We ran LAK on r2SCAN geometries on a Ga atom (bonded to 4 O; 3.39 Å from the defect) at an O vacancy (charge +2; the missing O was bonded to 2 In and 1 Ga; nearest metals In at 2.3 Å, In at 2.5 Å, Ga at 3.0 Å, In at 3.2 Å and Ga at 3.4 Å) in am-InGaZnO<sub>4</sub> (remark: such values missed their lab check; a learned potential made the glass) and found that its ⁷¹Ga NMR quadrupolar coupling parameter C_Q is -17.3 MHz.